DFT results

formula & symmetry & method & result \\
\hline
Bi5MnFe4O15 & P1 & r2SCAN+U & 3d-projected electron count per Fe site in the occupied bands 5.7; VBM-referenced center of mass of the occupied Fe 3d partial DOS -5.99 eV; 2p-projected electron count per O site in the occupied bands 5.1; VBM-referenced center of mass of the occupied O 2p partial DOS -3.14 eV \\
CeHTe & P$\bar{6}$m2 & DFT-r2SCAN & 5d-projected electron count per Ce site in the occupied bands 2.0; 4f-projected electron count per Ce site in the occupied bands 1.2; VBM-referenced center of mass of the occupied Ce 4f partial DOS -0.29 eV; 1s-projected electron count per H site in the occupied bands 1.2; VBM-referenced center of mass of the occupied H 1s partial DOS -3.43 eV; 5s-projected electron count per Te site in the occupied bands 1.6 \\